First-principles data

Formula & System & Method & Remark & Segregation energy relative to a substitutional site in bulk MoSi$_{2}$ (negative = favorable segregation) [eV] \\
\hline
Cl_Mo substitutional defect at the (114) symmetric [1$\bar{1}$0]-tilt grain boundary in C11b MoSi$_{2}$ & substituting for Mo 0.3 Å from the boundary plane, one solute atom per 0.81 nm² & r2SCAN meta-GGA & not checked against measurements & -1.62 \\